Computed values

formula; symmetry; case; functional; remark; result
rhombohedral Pb4S2SeTe; R-3m; -; MACE-MPA-0 (machine-learned potential); -; V/N 30.0 Å^3/atom
monoclinic Al3GaTe2Se2; Cm; -; r²SCAN+D3(BJ); -; V/N 27.8 Å^3/atom
Ta5Nb2; -; (101) film, about 10 Å thick ({710} on the underlying cubic axes); PBEsol; -; work function 3.83 eV
triclinic Ge2SbAsF10; P1; -; SCAN; doubtful; average electron effective mass 1.17 m0
rhombohedral Ba2Mg17; R-3m; potassium at the barium position, 1/4 substitution; MS2; -; density of states within about 0.4 eV of the Fermi energy 0.506 states/eV per atom
Ti4ZnN2; Cmcm; neutral Ti vacancy (4-fold site), 42-atom cell, from the pure elements; LDA; doubtful: it includes the strain energy of another functional's geometry; energy of formation 5.29 eV
LiFeO3; Pnna; (100) surface, 7.1 Å film; r²SCAN+rVV10; "not the ground state; doubtful: it includes the strain energy of another functional's geometry"; γ_surf 1.37 J m⁻²
hexagonal Fe2Si(10-10) slab; P-62m; t_film = 11.1 Å; r2SCAN; -; work function 4.65 eV
tetragonal Ti3RuCoCu; P4mm; vanadium at the titanium position (next to 4 Co, 4 Ru and 6 Ti), 1/12 substitution; PBEsol; -; substitution energy 0.96 eV
orthorhombic Ga2Al5BAs8; Fmm2; -; r2SCAN; -; "a-axis lattice constant 7.879 angstrom; cell parameter along the b axis 15.76 angstrom; c 11.10 angstrom"
monoclinic Ca2Ti2SnO8; C2/m; -; HSE06; -; calculated direct band gap 4.864 eV
trigonal SiC; P3m1; zinc at the silicon position (site 4 of 5), 1/20 substitution; r2SCAN; doubtful: the moment doesn't fit the electron count, so bands are partly filled on this k-mesh; "net magnetic moment of the simulation cell (spin only) 0.915 Bohr magnetons; largest on-site spin moment 0.160 Bohr magnetons"
monoclinic PdAuAg4(100) slab; C2/m; t_film = 12.8 Å; AM05; -; density of states within about 0.2 eV of the Fermi energy 0.300 states/eV per atom
orthorhombic Zr3CoGe2(001) slab; Pnma; t_film = 15.6 Å; HSE06; -; calculated electronic band gap 0.00 eV
orthorhombic SrIrIn2Ga2; Pmma; -; PET-OMat-S (machine-learned potential); -; lowest zone-centre optic mode frequency (negative when imaginary) 49.96 cm-1
orthorhombic Au5Ag; Amm2; neutral oxygen in an interstitial position, 36-site supercell; HSE06; -; density of states within about 0.4 eV of the Fermi energy 0.250 states/eV per atom